According to r2SCAN+rVV10, fcc Cu (111) covered by hexagonal NbB₂ (101̄1), fit 2 has an ideal work of separation of 3.24 J/m2, a minimum distance across the interface d_min of 2.11 Å and a contact potential difference Φ(NbB₂) − Φ(Cu) of -0.534 eV.
At the r2SCAN+rVV10 with HSE06 band edges level, 1L-W₀.₅Mo₀.₅S₂/1L-ZrS₂ (remark: this method failed a lab check: barrier for holes) shows a valence band offset E_v(ZrS2) − E_v(W0.5Mo0.5S2) of -0.890 eV.